MoCl5 adsorbed on a full inhibitor layer of 3-hexyne (bound by hexyne → C6H9* + ½ H2; 2.8 per nm²), less one molecule per cell, on pristine TiN(100) (A = 1.78 nm² per cell) was studied in r2SCAN+rVV10 (remark: not checked against measurements; its electronic state is in doubt), where its molecular adsorption energy (negative if bound) equals -5.36 eV. SiClF3* on Si-terminated Mo5Si3(110) was studied in r2SCAN+rVV10//rev-vdW-DF2 (remark: the same calculation in rev-vdW-DF2 missed its lab check on binding energies), where its harmonic free energy of adsorption at 10 Pa (200 °C) equals 0.85 eV, its harmonic free energy of adsorption at 10 Pa (300 °C) equals 1.08 eV and its harmonic free energy of adsorption at 10 Pa (400 °C) equals 1.30 eV. The reaction SiMe2(tBu)(NMe2) → SiMe2(tBu)* + NMe2* (with further changes of bonds; SiMe2(tBu)(NMe2) = (tert-butyl)(dimethylamino)dimethylsilane) on amorphous HfO2 with 6.7 OH per nm² (1.19 nm² cell) was studied in HSE06-D3(BJ)//r2SCAN+rVV10 (remark: not checked against measurements; one patch of a glass that a learned potential made; other bonds change too), where its reaction energy (from the separated reactants to the adsorbed products) equals -2.42 eV. Pd5ZnP in No. 123 was studied in DFT-PBEsol (remark: not checked against measurements), where its ballistic conductance per area (across the (001) plane) equals 0.576 ×10¹⁵ S/m², its ballistic conductance per area (across the (100) plane) equals 0.447 ×10¹⁵ S/m², its ballistic conductance per area (across the (110) plane) equals 0.488 ×10¹⁵ S/m², its ballistic conductance per area (across the (101) plane) equals 0.512 ×10¹⁵ S/m², its ballistic conductance per area (across the (111) plane) equals 0.510 ×10¹⁵ S/m² and its ballistic conductance per area (mean over all planes) equals 0.520 ×10¹⁵ S/m². The reaction O-H* + RuCpEt(CO)2 → O-RuEt(CO)2* + CpH (RuCpEt(CO)2 = dicarbonyl(cyclopentadienyl)(ethyl)ruthenium) on model SiOCH: methylated a-SiO2, 2.8 Si-CH3 nm⁻², 1.4 OH nm⁻² (A = 1.45 nm² per cell) was studied in optB88-vdW//r2SCAN+rVV10 (remark: r2SCAN+rVV10 missed its lab check on barriers; one patch of a glass that a learned potential made; the slab may have a lower form), where its activation barrier (from the adsorbed state) equals 1.25 eV and its transition-state energy (relative to the separated reactants) equals 0.27 eV. An O atom (bonded to 1 In and 2 Ga; to 3 Ga without the defect; 3.78 Å from the defect) at an O vacancy (charge 0; the missing O was bonded to 4 Ga; nearest metals Ga at 1.8 Å, Ga at 2.1 Å, Ga at 2.3 Å, Ga at 2.3 Å and Ga at 3.2 Å) in In-Ga-O in the amorphous phase (In:Ga at. ratio 1:2) was studied in DFT (r2SCAN) (remark: such values missed their lab check; a learned potential made the glass), where its quadrupole coupling C_Q of ¹⁷O equals 5.95 MHz and its field-gradient asymmetry η equals 0.19. Within r2SCAN+rVV10//rev-vdW-DF2, SiN(CH3)2* on Si-terminated TaSi2(10-12) (remark: the same calculation in rev-vdW-DF2 missed its lab check) is found to have a formation energy (against CH4(g), NH3(g), SiH4(g) and H2(g)) of 0.67 eV. gaseous MoCp2(OH)⁺ (singlet, cation of: bis(cyclopentadienyl)(hydroxo)molybdenum) was studied in ωB97M-V//ωB97X-D3(BJ), where its electronic energy of the triplet relative to the singlet equals 0.42 eV. an adatom of Zr on free-standing monolayer 2H-MoS2 was studied in rev-vdW-DF2 (remark: the same atoms are lower as another defect; not checked against measurements), where its formation energy when neutral (from hcp Zr) equals 2.93 eV. A Zn atom (bonded to 4 O; 3.37 Å from the defect) at an O vacancy (charge +2; the missing O was bonded to 2 In and 1 Zn; nearest metals In at 2.1 Å, In at 2.4 Å, Zn at 2.7 Å, Ga at 3.1 Å and Zn at 3.4 Å) in amorphous In-Ga-Zn oxide (In:Ga:Zn = 2:1:2) was studied in DFT (r2SCAN) (remark: such values missed their lab check; a learned potential made the glass), where its quadrupole coupling C_Q of ⁶⁷Zn equals -14.0 MHz and its field-gradient asymmetry η equals 0.63. wurtzite-type Al0.75Sc0.25N with yttrium substituted on 16.7% of the cation sites ((0001) film, +2% epitaxial strain, one Al28Sc12Y8N48 SQS supercell) was studied in r2SCAN+rVV10 (remark: this method missed its lab check), where its optical permittivity perpendicular to c equals 5.28 and its optical permittivity along c equals 5.50. Within HSE06+rVV10 on r2SCAN+rVV10 geometries, single Co atom on a pristine 2D InSe sheet, one monolayer thick and freestanding (remark: the same calculation in r2SCAN+rVV10 missed its lab check) is found to have a binding energy (at its deepest site, against the free atom, positive if bound) of 2.19 eV and an energy relative to the free atom (at the transition state for passing through) of -1.02 eV. Within r2SCAN+rVV10, the reaction Si-O + HBr → Si-Br + H-O of one molecule with one Si-O bond in p-OSG (SiCOH) with 2 CH3 per 3 Si (cell composition Si27C18O45H54) (at one 1.63 Å bond picked for a low product, with the attacked Si bonded to 3 O and 1 C, and the leaving O to 2 Si at an angle of 151° to the bond, in the product) (remark: the glass is a bond-switching model) is found to have a distance from the attacked Si to the leaving O of 4.50 Å, a distance from the attacked Si to the molecule's Br of 2.25 Å, a distance from the molecule's Br to the transferred H of 2.48 Å and a distance from the leaving O to the transferred H of 0.97 Å. An O atom (bonded to 4 In; 2.38 Å from the defect) at an O vacancy holding one H (charge +1; as H on metal; the missing O was bonded to 3 In and 1 Zn; nearest metals Zn at 1.7 Å, In at 2.2 Å, In at 2.5 Å, In at 2.6 Å and In at 3.4 Å) in amorphous In-Ga-Zn oxide (In:Ga:Zn = 3:1:2) was studied in HSE06 on r2SCAN geometries (remark: such values missed their lab check; a learned potential made the glass; includes a lasting rearrangement of the glass), where its quadrupole coupling C_Q of ¹⁷O equals 1.03 MHz. Within LAK on r2SCAN geometries, an O atom (bonded to 1 In and 3 Zn; 2.77 Å from the defect) at interstitial H (charge +1; as a hydroxyl; nearest metals Zn at 2.4 Å, Zn at 2.6 Å, Zn at 2.6 Å, In at 2.7 Å and Zn at 2.8 Å) in amorphous In-Zn oxide (In:Zn = 1:2) (remark: such values missed their lab check; a learned potential made the glass) is found to have a quadrupole coupling C_Q of ¹⁷O of 2.28 MHz. Within DFT-PBEsol, N at the Σ3 (111)[1-10] symmetric tilt grain boundary (coherent twin) in fcc Rh (1.33 solute atoms per nm²) (remark: the same calculation in r2SCAN missed its lab check; the solute's site lies off the boundary plane) is found to have a segregation energy from its most stable site in bulk Rh (negative if bound) (most stable site) of -0.01 eV. Al at the Ga position adjacent to a Ga vacancy defect in zinc-blende gallium(III) phosphide (most stable configuration on the diffusion path) was studied in DFT (r2SCAN) (remark: a rival form or path lies close; not checked against measurements), where its relaxation volume (charge -3, Fermi level at the valence band top) equals -11.0 Å³ and its relaxation volume (charge -3, Fermi level at the conduction band bottom) equals -1.8 Å³. antipolar o-HfO2 (Pbca) with 3.12% Ca cation substitution compensated by 1.56% vacancies on the O sublattice (epitaxially strained to the (111) plane of the polar phase at -1% biaxial strain, in its own lowest-energy orientation, single Hf31CaO63 SQS) was studied in r2SCAN+rVV10 (remark: not checked against measurements), where its shortest edge of the pseudocubic cell equals 4.986 Å, its middle edge of the pseudocubic cell equals 5.051 Å and its longest edge of the pseudocubic cell equals 5.212 Å. tetragonal (P42/nmc) HfO2 doped with 18.8 at.% Ge (cation basis) (0 GPa, Hf26Ge6O64 quasirandom supercell, single configuration) was studied in r2SCAN+rVV10 (remark: the tetragonal cell is distorted, and is tetragonal only on average), where its mean Born effective charge of Ge equals 4.16 e, its mean Born effective charge of Hf equals 5.16 e and its mean Born effective charge of O equals -2.49 e. Within HSE06 (relaxed in HSE06), F interstitial in amorphous In-Ga-Zn-O (In:Ga:Zn = 5:1:6) (fluoride site at q = -1, bond lengths F–Zn 2.20 Å, F–In 2.21 and 2.26 Å, Fermi level at the CBM, relative to ½F2) (remark: a learned potential made the glass; not checked against measurements; one site in one model; includes a lasting rearrangement of the glass) is found to have a formation energy (charge -1) of -2.86 eV. Within ωB97M-V without VV10//ωB97X-D3(BJ), gaseous HOF (name: hypofluorous acid) (remark: not checked against measurements) is found to have a mean static electronic polarizability of 1.69 Å³. Within r2SCAN-D4/SMD//B3LYP-D4, the aqueous cleavage of the Si-O bond of Si(CH3)3-OSiH3 (a cluster model of a low-k organosilicate) by water (helped by NH3) (3 further explicit waters, etchant at 1 mol/L, an alternative to the lowest path found, associative path) (remark: this method missed its lab check) is found to have a Gibbs energy barrier at 25 °C (largest rise from the reactants or any minimum reached first) of 91.6 kJ/mol. anatase TiO2 (101) (bulk I41/amd, free-standing slab, 5 cation layers) (clean surface) was studied in one-shot HSE06 on r2SCAN+rVV10 orbitals and geometries (remark: not checked against measurements; one-shot gaps come out too wide in this compound; the k-mesh can miss a band edge), where its electron affinity (from the bulk band edge, mean of both faces) equals 4.38 eV. The ligand transfer F* + Hacac → acac* + HF, which hands acac to a top La atom (originally bonded to 9 F) on (0001) surface of LaF3 (surface area of 1.33 nm² per cell) was studied in transition-state theory on rev-vdW-DF2//r2SCAN+rVV10 (remark: r2SCAN+rVV10 missed its lab check on barriers; a higher saddle may lie on the way; a lower path may exist; other bonds change too; the products lie above the transition state), where its log10 of the rate of crossing the barrier in s⁻¹ (from the gas at 1 Torr, per free site, 150 °C) equals 1.4, its log10 of the rate of crossing the barrier in s⁻¹ (from the gas at 1 Torr, per free site, 250 °C) equals 1.2, its log10 of the rate of crossing the barrier in s⁻¹ (from the gas at 1 Torr, per free site, 350 °C) equals 1.1, its log10 of the rate constant of crossing the barrier in s⁻¹ (from the adsorbed state, 150 °C) equals 3.3, its log10 of the rate constant of crossing the barrier in s⁻¹ (from the adsorbed state, 250 °C) equals 5.3 and its log10 of the rate constant of crossing the barrier in s⁻¹ (from the adsorbed state, 350 °C) equals 6.6. The reaction HfCp(OMe)3 → Hf(C5H5)(OMe)2* + OMe* (HfCp(OMe)3 = (cyclopentadienyl)trimethoxohafnium) on clean Mo(110) (A = 1.12 nm² per cell) was studied in r2SCAN+rVV10 (remark: not checked against measurements), where its reaction energy (from the separated reactants to the adsorbed products, with the surface annealed) equals -3.52 eV. molybdenum adatom on a free-standing trigonal-prismatic (2H) WS2 monolayer was studied in rev-vdW-DF2 (remark: the same atoms are lower as another defect; such values missed their lab check), where its transition level above valence band (+1/0) equals 1.06 eV, its transition level below conduction band (+1/0) equals 0.81 eV, its transition level relative to the vacuum level (+1/0) equals -4.87 eV, its transition level above valence band (0/-1) equals 1.56 eV, its transition level below conduction band (0/-1) equals 0.30 eV and its transition level relative to the vacuum level (0/-1) equals -4.37 eV. rutile TiO2 with 2 Ti replaced by La and 2 O by F in a supercell of 8 formula units (most stable configuration found, fully relaxed cell, P1 symmetry, parent rutile axes a ≤ b, monodomain response at 0 K and fixed strain) was studied in DFT-PBEsol (remark: the same calculation in r2SCAN+rVV10 missed its lab check; the rutile cell is partly reconstructed; undoped rutile TiO2 comes out much too soft), where its mean static permittivity equals 34.6, its static permittivity along a equals 29.2, its static permittivity along b equals 28.3 and its static permittivity along c equals 46.3. Within r2SCAN + Boltzmann transport with electron-phonon scattering, LiIr3 in Imm2 (axes a < c < b) (remark: this method missed its lab check) is found to have a phonon-limited resistivity at 295 K (along a) of 9.06 μΩ cm, a phonon-limited resistivity at 295 K (along b) of 22.9 μΩ cm, a phonon-limited resistivity at 295 K (along c) of 16.9 μΩ cm, a phonon-limited resistivity at 295 K (from the conductivity's mean over directions) of 14.1 μΩ cm and an electron mean free path at 295 K, as ρλ over the phonon-limited resistivity of 5.32 nm. Within DFT-PBEsol, interstitial O in a heterostructure of monoclinic HfO2(010) between Mo(110) electrodes (at interface 2, 1.4 Å away from the last atomic plane of the electrode, 9.4×10¹³ cm⁻²) (remark: one site in one model; only its sign was checked against measurements) is found to have a shift of the electron barrier (positive if the effective work function rises) of 0.07 eV. Within CCSD(T)//ωB97X-D3(BJ), the Zn⁺ + SiH3O⁻ ion-pair channel in electron collisions with gas-phase Zn(OSiH3) (remark: not checked against measurements) is found to have a thermochemical threshold energy at 0 K of 8.32 eV. the electron-induced ion-pair dissociation of gaseous MnH(CO)3 into CO⁺ and MnH(CO)2⁻ was studied in B2GP-PLYP-D3(BJ)//ωB97X-D3(BJ) (remark: not checked against measurements; a ground state's spin is unsure; spin-contaminated), where its thermochemical threshold energy at 0 K equals 14.16 eV. Within ωB97M-V//ωB97X-D3(BJ), the Zn(OAc)⁺ + OAc⁻ channel in the electron-impact ion-pair dissociation of gas-phase Zn(OAc)2 (remark: not checked against measurements) is found to have a thermochemical threshold energy at 0 K of 9.23 eV.